B3PW91 gives BiPTe<sub>2</sub>IBr (space group Pm) (remark: doubtful: it includes the strain energy of another functional's geometry) an energy of mixing from BiPTe2I2 and BiPTe2Br2 in the Pm structure of 6.353 meV/atom.